- HfCl4 on alpha-cristobalite SiO2(101) bearing 4.9 surface Si-CH3 groups per nm², molecularly adsorbed at 0.61 per nm²: RPA@PBEsol//r2SCAN+rVV10 (remark: not checked against measurements) adsorption energy (negative if bound) -0.24 eV
- the reaction CH3CC* → CH2CC* + H* on Al-terminated Al3Ta(110): RPBE//rev-vdW-DF2 activation barrier from the adsorbed reactant 1.58 eV
- gas-phase reaction [AlMe2(OiPr)]2 → 2 AlMe2(OiPr): a collision-limit estimate on r2SCAN-D4//PBE0-D3(BJ) (remark: not checked against measurements) log10 of an upper bound on the high-pressure rate constant in s⁻¹ (200 °C) -7.0, log10 of an upper bound on the high-pressure rate constant in s⁻¹ (300 °C) -2.2, log10 of an upper bound on the high-pressure rate constant in s⁻¹ (400 °C) 1.1
- gaseous Ni(C2H5)Cp: ωB97X-D3(BJ) dipole moment 1.87 D
- gaseous IrHF5: r2SCAN-D4//PBE0-D3(BJ) energy of the broken-symmetry doublet relative to the quartet 44.3 kJ/mol
- gas-phase dissociative ionization e⁻ + InH2(OiPr) → InH(OiPr) + H⁺ + 2 e⁻: CCSD(T)//ωB97X-D3(BJ) (remark: not checked against measurements) thermochemical threshold energy at 0 K 16.56 eV
- gas-phase reaction Zr(OMe)4 + HF → ZrF(OMe)3 + MeOH: ωB97M-V//PBE0-D3(BJ) (remark: not checked against measurements) reaction enthalpy at 298 K -49.7 kJ/mol, Gibbs energy of reaction at 298 K and 1 bar -57 kJ/mol, Gibbs energy of reaction at 500 K and 1 bar -64 kJ/mol, Gibbs energy of reaction at 700 K and 1 bar -72 kJ/mol
- Mo–Au pair (neutral atoms, isolated), lowest-lying state found, measured from the free-atom dissociation limit: scalar-relativistic PBE0 (remark: not checked against measurements) interaction energy (0.8 Å apart) 703.0 eV, interaction energy (0.9 Å apart) 421.3 eV, interaction energy (1 Å apart) 258.0 eV, interaction energy (1.1 Å apart) 161.0 eV, interaction energy (1.2 Å apart) 102.0 eV, interaction energy (1.3 Å apart) 65.34 eV
- atomic C adsorbed on N/Ti-terminated TiN(100): optB88-vdW//rev-vdW-DF2 (remark: the same calculation in rev-vdW-DF2 missed its lab check) formation energy (against CH4(g) and H2(g)) 3.16 eV
- Ru(0001) (clean surface), reaction HfCp(NMe2)3 → C11H22HfN3* + H* (by C-H scission; HfCp(NMe2)3 = (cyclopentadienyl)tris(dimethylamido)hafnium) at a full inhibitor layer of methanesulfonic acid (bound by MeSO3H → CH3SO3* + ½ H2; 5.7 per nm²), less one molecule per cell,, surface cell area 1.57 nm², p = 10 Pa: transition-state theory on r2SCAN+rVV10 (remark: not checked against measurements; a product has no bond to the surface, and might desorb; assumes that the H is carried off; the inhibitors move aside, over an unknown barrier; with estimated vibrations) log10 of the net rate per site in s⁻¹, ignoring competing reactions (150 °C) -11.9, log10 of the net rate per site in s⁻¹, ignoring competing reactions (250 °C) -11.0, log10 of the net rate per site in s⁻¹, ignoring competing reactions (350 °C) -10.3
- Hacac adsorbed on Al/Rh-terminated RhAl(110), Hacac: acetylacetone (enol): r2SCAN+rVV10//rev-vdW-DF2 (remark: the same calculation in rev-vdW-DF2 missed its lab check on binding energies) harmonic free energy of adsorption at 10 Pa (200 °C) 0.12 eV, harmonic free energy of adsorption at 10 Pa (300 °C) 0.44 eV, harmonic free energy of adsorption at 10 Pa (400 °C) 0.76 eV
- NiAs-type NiBi (P6_3/mmc, hexagonal), monocrystalline with (11-20) top facet, current flow in the plane of that facet and normal to [0001], zero surface specularity: r2SCAN + a Boltzmann size-effect model (remark: not checked against measurements; its bulk resistivity comes from a calculation that missed its lab check) thin-film resistivity at 295 K (5 nm thick) 19.1 μΩ cm, thin-film resistivity at 295 K (10 nm thick) 14.2 μΩ cm, thin-film resistivity at 295 K (20 nm thick) 11.6 μΩ cm
- gas-phase DEA channel Ir(PF3)2 + e⁻ → Ir(PF3)⁻ + PF3: B2GP-PLYP-D3(BJ)//ωB97X-D3(BJ) (remark: not checked against measurements; a ground state's spin is unsure) thermochemical threshold energy at 0 K 0.20 eV
- orthorhombic Sr3In11 (Immm, orthorhombic), crystal structure from r²SCAN, cell edges a, b, c in order of increasing length: PBEsol + Boltzmann transport with a constant mean free path (remark: the same calculation in r2SCAN missed its lab check; a component's sign depends on the scattering that is assumed) ordinary weak-field Hall coefficient at 295 K (negative if electron-like) (field along a) 2.71 ×10⁻¹⁰ m³/C, ordinary weak-field Hall coefficient at 295 K (negative if electron-like) (field along b) 4.21 ×10⁻¹⁰ m³/C, ordinary weak-field Hall coefficient at 295 K (negative if electron-like) (field along c) -1.63 ×10⁻¹⁰ m³/C, ordinary weak-field Hall coefficient at 295 K (negative if electron-like) (averaged over directions) 1.76 ×10⁻¹⁰ m³/C
- Cu(111) (clean surface), HfCl4 adsorbed on a full inhibitor layer of 1,3-dimethylimidazol-2-ylidene (bound by IMe → C5H7N2* + ½ H2; 3.4 per nm²), surface cell area 1.48 nm², p = 10 Pa: transition-state theory on optB88-vdW//r2SCAN+rVV10 (remark: not checked against measurements; the adsorbed precursor has a lower state, perhaps behind a barrier; with estimated vibrations) log10 of the equilibrium fractional coverage by the intact molecule, ignoring reactions (250 °C) -5.7
- the second transition state in the aqueous cleavage of the Si-O bond of SiF3-OSi(CH3)3 (a cluster model of a silylated oxide or low-k film) by H3PO4, 3 further explicit waters, etchant at 1 mol/L, associative path; at this point: Si-O forms: ωB97M-V/SMD//B3LYP-D4 Si-O Wiberg bond order (bond to the leaving group) 0.67, intrinsic atomic orbital charge on the central Si 2.00 e, intrinsic atomic orbital charge on the leaving O -0.98 e, Si-O Wiberg bond order (forming bond) 0.06